First-principles data

When RbMg4Sb3 (space group P4/mmm) is calculated with AM05, the harmonic average of the effective mass of holes over crystal directions is 0.543 m_e, the GH is 11.43 GPa, the Hill Young's modulus EH is 29.02 GPa, the elastic tensor component C11 is 59.07 GPa and the elastic tensor component C12 is 8.37 GPa.